Calculated properties

According to HSE06, Na4CaSI4 [I4/mmm, No. 139] has a calculated smallest direct gap of 4.26 eV and a calculated fundamental gap including spin–orbit effects of 4.19 eV. At the r2SCAN+U level, Gd$_2$FeCrO$_6$ [P2$_1$/c] shows a calculated smallest direct gap of 2.01 eV.